With r²SCAN molecular dynamics, we obtain for the recoil ejection of O from the surface of reconstructed bare β-Ga2O3(010) (single trajectory, 9.368 eV given to the O on top of the slab (2 O-Ga bonds to the surface), directed 50° off the outward normal along a random unobstructed azimuth, 1.37 nm² lateral cell, 0 K) a potential energy gain after 7.97 fs of 2.04 eV, a potential energy gain after 17.2 fs of 3.74 eV, a potential energy gain after 27.83 fs of 4.98 eV, a potential energy gain after 43.35 fs of 5.94 eV and a potential energy gain after 66.94 fs of 6.66 eV.